(101)-oriented tetragonal Ni$_{3}$Fe$_{2}$Mn$_{5}$ surface (No. 123), 11.2 Å thick by HSE06 => E$_{vac}$ − E$_{F}$ 3.66 eV
monoclinic MgCa$_{3}$O$_{12}$ (No. 5) by MACE-MPA-0+D3(BJ) (machine-learned potential) => Hill-averaged shear modulus G$_{H}$ 36.36 GPa, Young's modulus (Voigt–Reuss–Hill average) 96.67 GPa, maximum zone-centre vibrational frequency of the computational cell 877.6 1/cm, ΔE$_{mix}$ vs. Aea2 CaO$_{3}$ and Aea2 MgO$_{3}$ 0.828 meV/atom, Poisson's ratio from the Hill-averaged bulk and shear moduli 0.329, polycrystalline longitudinal sound velocity 6.896 km/s
trigonal Zn$_{3}$PdPt$_{2}$Zr$_{3}$ (No. 157), aluminum replacing zinc, substitution level 1/9 by HSE03 => DOS within ~0.4 eV of E$_{F}$ 0.527 states/eV per atom
hexagonal GaMg$_{2}$ (No. 194) by r²SCAN => DOS within ~0.4 eV of E$_{F}$ 0.381 states/eV per atom
triclinic ordered Sn$_{0.5}$Ge$_{0.5}$Se$_{0.25}$Te$_{0.75}$ (No. 2) by HSE06 => volume 28.2 A^3/atom
tetragonal ScLaMg₆ (P4/mmm, No. 123), W on the Sc site (WSc), site fraction 1/4 by r²SCAN => DOS within ~0.4 eV of E$_{F}$ 0.572 states/eV per atom
CsRb3C4O4 (Amm2) by HSE06 => calculated band gap 3.38 eV
hexagonal ordered Ba$_{0.5}$Sr$_{0.5}$Rh$_{3}$Zn$_{2}$ (No. 191) by PET-OMat-S (machine-learned potential) => bulk modulus 108 GPa
Ta2TiSiC4 (P3m1), (11-20) surface, 8.2 Å film by r2SCAN+SOC => E$_{vac}$ − E$_{F}$ 3.93 eV
orthorhombic HfBaF$_{6}$ (No. 67) by GGA-PBEsol (remark: doubtful: two programs disagree under PBEsol) => heat of formation -3.86 eV per atom
PtNiO2 (R-3m), (11-20) surface, 8.5 Å film by HSE06 (remark: not the ground state) => calculated band gap 0.00 eV
Ge3Te4, (001) film, about 12 Å thick, with Se for the outermost Te by GGA-PBEsol (remark: doubtful) => DOS within ~0.2 eV of E$_{F}$ 0.441 states/eV per atom